First-principles data

Si(SiH3)3-F + OH⁻ (Si-F cleavage in water, cluster model of halogen-etched Si), 6 additional explicit H₂O, etchant at 1 mol L⁻¹, associative reaction path by ωB97M-V/C-PCM//B3LYP-D4 (remark: this method missed its lab check; the change with temperature is unreliable) -> log10 of the Eyring rate constant per bond (s⁻¹) at 80 °C and 1 M etchant 9.0
aqueous Si-H bond oxidation of an edge Si(OH)-H on a Si₁₀ cluster model of H-terminated Si(100), by H2O2 (with HCl), 1 mol dm⁻³ preassociated etchant, 3 further water molecules treated explicitly, oxidation in more than one elementary step by ωB97M-V/C-PCM//B3LYP-D4 (remark: this method missed its lab check; the change with temperature is unreliable) -> log10 of the Eyring rate constant per bond (s⁻¹) at 80 °C and 1 M preassociated etchant -5.0
the aqueous oxidation of the Si-Si bond of SiF2-Si on an edge of a ten-atom cage cut from silicon and capped with H, as on a (100) face (a cluster model of silicon) by H2O2 with HF, 3 further explicit waters, etchant at 1 mol/L, its parts already together, multistep oxidation by PBE0-D3(BJ)/SMD//B3LYP-D4 (remark: this method missed its lab check; the change with temperature is unreliable) -> log10 of the Eyring rate constant per bond (s⁻¹) at 80 °C and 1 M preassociated etchant 4.1
wet-etch step in which aqueous F⁻ breaks the Si-O bond of the SiO2 cluster model Si(OH)2F-OSiH3, 4 additional explicit H₂O, etchant at 1 mol L⁻¹, associative reaction path by DLPNO-CCSD(T)/CBS//B3LYP-D4 plus ωB97M-V/SMD solvation (remark: this method missed its lab check; the change with temperature is unreliable) -> log10 of the Eyring rate constant per bond (s⁻¹) at 80 °C and 1 M etchant 1.9